| Formula | Symmetry | System | Method | Remark | Result |
|---|---|---|---|---|---|
| NbVO₅ | Pmn2₁ | molybdenum replacing niobium (Mo_{Nb}), 12.5% Mo | rMS-RPBEl | doubtful | computed largest eigenvalue gap in the neighborhood of the Fermi level 1.447 eV |
| rock-salt stannous telluride | - | niobium replacing tin (NbSn), 1 in 16 | DFT-PBEsol | - | substitution energy 1.63 eV |
| MgTlF3 | Pm-3m | neutral Tl vacancy, 40-atom cell | PBE0 | - | computed HOMO-LUMO energy gap ΔE_HL 0.000 eV |
| RhPt₂B(100) surface | Pmmn | 8.3 Å film | DFT-HSE06 | doubtful: the cells may differ in a second way, such as a distortion that only some of them made, so their differences needn't come from the stated change | DOS near E_F (about ±0.2 eV) 0.463 states/eV per atom |
| Cr3Si-type Nb₃Si | - | bismuth replacing silicon (BiSi), 6.25% Bi | DFT-PBEsol | - | DOS near E_F (about ±0.4 eV) 1.028 states/eV per atom |
| HfGeS | P4/nmm | (100) surface, 5.4 Å film | DFT-r2SCAN | - | computed energy band gap 0.00 eV |
| CaAlSiN₃ (calcium aluminum silicon nitride) | P2₁ | neutral interstitial oxygen atom (Oᵢ), 36-atom cell, from the pure elements | r2SCAN+rVV10 | - | defect formation energy -0.38 eV |
| Sr₂PtIn₆(0001) surface | P3̄m1 | 12.6 Å film | SCAN+rVV10 | - | E_vac − E_F 4.36 eV |
| Sr₆InAl(100) surface | I4/mmm | 5.7 Å film | DFT (LDA) | doubtful | DOS near E_F (about ±0.2 eV) 1.121 states/eV per atom |
| RuSn | Pm3̄m | neutral interstitial hydrogen atom (Hᵢ), 32-atom cell | DFT-HSE06 | doubtful: the moment doesn't fit the electron count, so bands are partly filled on this k-mesh | computed HOMO-LUMO energy gap ΔE_HL 0.000 eV; net spin magnetic moment per cell 0.500 Bohr magnetons; maximum local spin moment 0.242 Bohr magnetons |
| Cs₂PtF₆ (caesium hexafluoroplatinate(IV)) | P3̄m1 | (112̄0) surface, 6.2 Å film | HSE03 | - | computed smallest direct gap 4.584 eV |
| In₃Ga₂Al₃P₈ | Pm | neutral interstitial oxygen atom (Oᵢ), 32-atom cell, from the pure elements | r2SCAN+D3(BJ)-ATM | - | defect formation energy -2.11 eV |
| AlN | R3m | C substituting for N (site 2 of 5), 1 in 35 | PBEsol+SOC | - | net spin magnetic moment per cell 1.01 Bohr magnetons; maximum local spin moment 0.277 Bohr magnetons; highest atom-resolved orbital moment m_L in absolute value 0.000 Bohr magnetons |
| Pd₃Cu₃In₂ | Pmmm | lead replacing indium (PbIn), 1 in 8 | DFT-PBEsol | - | substitution energy 1.09 eV |
| Sc6ZnBi2 | P-62m | - | DFT (LDA) | - | computed energy band gap 0.00 eV |
| GaSe (gallium monoselenide) | - | ultrathin sheet | DFT-r2SCAN | - | electron affinity χ 3.71 eV |
| SiSTe | P-1 | Al substituting for Si, 1 in 12 | vdW-DF-cx | doubtful: it includes the strain energy of another functional's geometry | substitution energy -0.54 eV |
| Ti₅GeSb₂(101) surface | I4/mcm | 6.9 Å film | r2SCAN+D3(BJ)-ATM | doubtful: it includes the strain energy of another functional's geometry | E_surf 1.82 J/m2 |
| La₂IrPd(110) surface | P4/mmm | 5.0 Å film | DFT-HSE06 | doubtful: it includes the strain energy of another functional's geometry | E_surf 0.66 J/m2 |
| ScRhAs(101̄0) surface | P6̄2m | 22.7 Å film | DFT-r2SCAN | - | DOS near E_F (about ±0.2 eV) 0.659 states/eV per atom |
| AlB₂N₂P | P3m1 | - | rVV10 | doubtful: the k-mesh, or the interpolation on it, may be too coarse | DOS near E_F (about ±0.4 eV) 0.067 states/eV per atom |
| Ti4Co16CuNi3 | P-43m | - | PET-OMat-S (machine-learned potential) | - | cell volume per atom 11.9 Å3/atom |
| CuI₂Br | P2₁/m | - | DFT-PBEsol | - | directionally averaged hole effective mass (harmonic mean) 1.224 m_0; G_H 9.62 GPa; aggregate Young's modulus Y (VRH) 24.33 GPa; ν_VRH 0.264; polycrystalline longitudinal elastic wave velocity v_l 2.374 km s⁻¹ |
| EuHBr (europium hydride bromide) | P4/nmm | sodium replacing europium (NaEu), 25% Na | LDA+U | - | net spin magnetic moment per cell 20 Bohr magnetons; maximum local spin moment 6.557 Bohr magnetons |